First-principles data

formula & space group & system & functional & remark & result \\
\hline
In-Ga-Zn oxide (amorphous, 1:3:2 metal atomic ratio) & - & O atom (bonded to 2 Ga and 2 Zn; 3.27 Å from the defect) at an O vacancy with one H 3.9 Å away (charge -1; as H on metal; the missing O was bonded to 2 Ga and 1 Zn; the metals nearest to the vacant site are Zn at 1.2 Å, Ga at 1.8 Å, Ga at 2.2 Å, Zn at 3.1 Å and Zn at 3.6 Å) & DFT-r2SCAN & such values missed their lab check; a learned potential made the glass; metals trap two of the electrons, and in HSE06 such forms are almost never as stable as charge +1; includes a lasting rearrangement of the glass & ¹⁷O quadrupole coupling constant (C_Q) 2.28 MHz; electric field gradient asymmetry parameter 0.78 \\
protonolysis reaction PtF$_{6}$(g) + HCOOH(g) → Pt(HCOO)F$_{5}$(g) + HF(g) & - & - & PW6B95-D3(BJ)//ωB97X-D3(BJ) & the same calculation in ωB97M-V missed its lab check on transition metals' reaction enthalpies; strong spin-orbit coupling is left out & molar reaction enthalpy Δ$_{r}$H at T = 298 K -83.9 kJ mol⁻¹ \\
bare Ta(110) & - & surface Ta atom (bonded to H and 10 Ta, and to Si of the adsorbate; 0.1 Å above the adsorbate-free surface's top heavy atom) beside the adsorbed product of the step SiH4 → SiH3* + H*, coverage 0.81 per nm² & PBEsol ΔSCF on r2SCAN+rVV10 geometries & its lab check passed, but had no case like this; the product may have lower forms & Ta 4f7/2 BE (vs. E$_{F}$, one-point calibration to experiment) 21.85 eV; Ta 4f7/2 BE shift from the substrate signal 0.28 eV \\
SiO$_{2}$ on Si$_{0.75}$Ge$_{0.25}$(001) pseudomorphic to Si & - & Si dangling bond (backed by two Si and one Ge, a centre of the Pb family) near the interface, 0.9 Å into the Si0.75Ge0.25 from interface 1, total charge 0, reaction: Si-H + H2S → Si-SH + H2 & DFT-HSE06 & one path at one site in one model; the products have a lower arrangement; not checked against measurements & relative energy of the final state (zero = neutral passivated site alone + H$_{2}$S gas) 1.11 eV \\
hydroxyl-covered anatase TiO$_{2}$(001) with a terminal OH density of 4.7 × 10¹⁴ cm⁻² & - & N atom (bonded to 2 C, and to Ti of the surface) of intact adsorbed pyridine, θ = 0.78 nm⁻² & r2SCAN+rVV10 & the real surface's full reconstruction is left out & bond distance R(N–C) 1.34 Å; N–Ti(surf) bond length 2.35 Å; vertical distance above the highest heavy atom of the adsorbate-free surface 0.6 Å \\
a-Al$_{2}$O$_{3}$/a-SiO$_{2}$ stack & - & Al atom (bonded to 4 O at 1.68 to 1.82 Å; 2.3 Å from the defect's centre; 1.1 Å into the amorphous Al2O3 from the interface) at an O vacancy with added H (charge +3; 0.6 Å into the amorphous Al2O3 from the interface) in a stack & HSE06 ΔSCF & atoms' shifts narrowly missed their lab check; one small model of the interface; includes a wider rearrangement of the stack; atoms move off their sites; the passivant doesn't stay bonded at the defect; the frozen core made Al's shifts 12% off in test molecules & aluminum 2p binding energy minus its average over the interior of the amorphous Al$_{2}$O$_{3}$ lacking the defect 2.33 eV \\
In-Zn-O in the amorphous phase (In:Zn at. ratio 1:2) & - & nearest metal to an H on metal at an O vacancy holding two H (charge 0) & r2SCAN ΔSCF & not checked against measurements; a learned potential made the glass; some sites include a lasting rearrangement of the glass & Zn 2p XPS binding-energy shift from the element's average in the defect-free film (mean over 13 Zn-occupied sites) 0.16 eV; lowest Zn 2p chemical shift from the mean zinc binding energy in the defect-free film (13 sites where the atom is zinc) -0.22 eV; maximum ΔE$_{B}$(Zn 2p) over 13 Zn-occupied sites, referenced to the mean for Zn in the defect-free film 0.72 eV; Zn 2p binding energy shift scatter (1σ, 13 sites where the selected atom is Zn) 0.23 eV; Zn 2p core-level shift (CLS) from the mean Zn 2p binding energy of the defect-free film, averaged over the 9 sites with 3 O and 1 H nearest neighbours 0.23 eV; Zn 2p core-level shift (CLS) from the mean Zn 2p binding energy of the defect-free film, averaged over the 3 sites with 4 O and 1 H nearest neighbours 0.10 eV \\
In-Zn-O in the amorphous phase (In:Zn at. ratio 2:1) & - & In atom (neighbours O at 2.11, 2.12, 2.21 and 2.22 Å; H at 1.79 Å; nearest metal In at 3.24 Å; 1.79 Å from the defect) at an O vacancy holding two H (charge +2; as one H on metal and a hydroxyl; the missing O was bonded to 4 In; nearest metals In at 1.9 Å, In at 2.4 Å, In at 2.5 Å, In at 2.9 Å and Zn at 3.5 Å) & DFT-r2SCAN & not checked against measurements; a learned potential made the glass; without the cell's charged background, about 0.2 eV higher per unit of positive charge; with the core hole its sign may differ & In 1s binding energy shift in the initial-state approximation, relative to the In mean in the pristine film 0.44 eV; In 1s BE shift (initial state only, same atom, defective minus pristine) 0.68 eV \\
interstitial O near the interface of GeO2 on Ge(001) & - & 1.2 Å into the Ge from interface 1, bonded to 2 Ge at charge 0, bonded to 2 Ge at charge -2 & TASK & one site in one model; one charge is only metastable; its rebonding leaves an atom further out short of a bond; not converged with the cell's size; its depth differs with its charge; the same calculation in HSE06 missed its lab check & 0/-1 trap level above the germanium valence band edge 1.79 eV; 0/-2 trap level above the germanium valence band edge 1.13 eV \\
wurtzite AlN & P63mc & Pt on Al's site, net spin 1 μB at charge +2 and 2 μB at charge +1 & DD-r2SCAN & such values missed their lab check & lattice relaxation energy in charge state +2, starting from the relaxed structure of charge state +1 0.64 eV; dimensionless Huang–Rhys coupling constant S for the defect relaxing in charge state +2 from its charge +1 geometry 12; effective vibrational quantum ħΩ at charge +2 along the generalized coordinate Q between charge states +2 and +1 44 meV; lattice relaxation energy in charge state +1, starting from the relaxed structure of charge state +2 0.70 eV; dimensionless Huang–Rhys coupling constant S for the defect relaxing in charge state +1 from its charge +2 geometry 13; effective vibrational quantum ħΩ at charge +1 along the generalized coordinate Q between charge states +2 and +1 46 meV \\
TiSi & Pnma & La on the Ti site (La$_{Ti}$) & optB86b-vdW on r2SCAN geometries & not checked against measurements & solution energy of La relative to bulk La and bulk Ti 3.05 eV \\
one Ni interstitial in FSG (SiOF) with 7% F & - & charge state 0, ground-state site in each structural model, averaged over models & DD-PBE0 on r2SCAN geometries & not checked against measurements; the glass is a bond-switching model; an electronic state is unsure & E$_{sol}$ (ref. free Ni atom) 0.69 eV \\